r2SCAN-D4/SMD//B3LYP-D4 gives the aqueous cleavage of the Si-F bond of SiH3-F by water (3 further explicit waters, in pure water, associative path) (remark: this method missed its lab check) a Gibbs energy barrier at 25 °C (largest rise from the reactants or any minimum reached first) of 50.7 kJ/mol and a log10 of the Eyring rate per bond in s⁻¹ (25 °C, in pure water) of 3.9.
LC-ωPBE-D3(BJ)/SMD//B3LYP-D4 predicts that the scission of the Si-N bond of Si(NH₂)F₂-N(SiH₃)₂ (a Si3N4 model cluster) by HF₂⁻ in aqueous solution (3 extra explicit H2O, [etchant] = 1 M, associative alternative to the lowest pathway found) (remark: this method missed its lab check; ωB97M-V's Si-N barriers are far below those from measured etch rates) has a Gibbs energy barrier at 25 °C (largest rise from the reactants or any minimum reached first) of 71.1 kJ/mol.
r2SCAN-D4/SMD//B3LYP-D4 predicts that the reaction of SiH(NH₂)₂-NHSiH₃ (H-rich nitride or polysilazane model cluster) with OH⁻ in water to break the Si–N bond (3 extra explicit H2O, [etchant] = 1 M, associative pathway) (remark: this method missed its lab check; ωB97M-V's Si-N barriers are far below those from measured etch rates) has a Gibbs energy barrier at 25 °C (largest rise from the reactants or any minimum reached first) of 51.5 kJ/mol and a log10 of the Eyring rate per bond in s⁻¹ (25 °C, 1 mol/L of etchant) of 3.8.
LC-ωPBE-D3(BJ)/SMD//B3LYP-D4 gives the Si-N cleavage reaction in the SiN_x wet etch by aqueous HF (model cluster Si(NHSiH₃)₂(NH₂)-NH₂) (3 extra explicit H2O, [etchant] = 1 M, associative pathway) (remark: this method missed its lab check; ωB97M-V's Si-N barriers are far below those from measured etch rates) a Gibbs energy barrier at 25 °C (largest rise from the reactants or any minimum reached first) of 26.4 kJ/mol and a log10 of the Eyring rate per bond in s⁻¹ (25 °C, 1 mol/L of etchant) of 8.2.
DLPNO-CCSD(T)/CBS//B3LYP-D4 plus ωB97M-V/SMD solvation gives the aqueous cleavage of the Si-Si bond of SiH3-SiH3 (a cluster model of silicon) by HF with H3O⁺ (explicit solvation by 3 extra waters, 1 molar etchant in preassociated form, direct channel, not via an adduct) (remark: this method missed its lab check) a Gibbs energy barrier at 25 °C (largest rise from the reactants or any minimum reached first) of 145.3 kJ/mol and a log10 of the Eyring rate per bond in s⁻¹ (25 °C, 1 mol/L of preassociated etchant) of -12.7.
ωB97M-V/SMD//B3LYP-D4 gives the aqueous cleavage of the Si-C bond of Si(OH)3-CH2SiH3 (a cluster model of SiC or SiCO) by HF with H3O⁺ (3 further explicit waters, etchant at 1 mol/L, its parts already together, dissociative path) (remark: this method missed its lab check) a Gibbs energy barrier at 25 °C (largest rise from the reactants or any minimum reached first) of 149.8 kJ/mol and a log10 of the Eyring rate per bond in s⁻¹ (25 °C, 1 mol/L of preassociated etchant) of -13.5.
ωB97M-V/SMD//B3LYP-D4 gives the wet-chemical oxidation of SiGe by aqueous H₂O₂ as modeled at the Si-Si bond of the SiH₂(OH)-Si(GeH₃)₃ cluster (alternative path (not the lowest found) via multi-step oxidation, 3 extra explicit waters, 1 M etchant) (remark: this method missed its lab check) a Gibbs energy barrier at 25 °C (largest rise from the reactants or any minimum reached first) of 97.7 kJ/mol.
ωB97M-V/C-PCM//B3LYP-D4 predicts that the aqueous cleavage of the Hf-O bond of Hf(OH)3-OTi(OH)3 (a cluster model of doped or mixed HfO2) by HF with H3O⁺ (explicit solvation by 3 extra waters, 1 molar etchant in preassociated form, bond from metal to entering group formed first) (remark: this method missed its lab check; rough, as its top isn't a saddle; the metal has fewer neighbors than in many solids, so may react far more easily than its film; the metal may hold too few waters; ωB97M-V's barriers on metals are below measured ones; forms with a further bridge, which can be much lower, were left out) has a Gibbs energy barrier at 25 °C (largest rise from the reactants or any minimum reached first) of 90.6 kJ/mol and a log10 of the Eyring rate per bond in s⁻¹ (25 °C, 1 mol/L of preassociated etchant) of -3.1.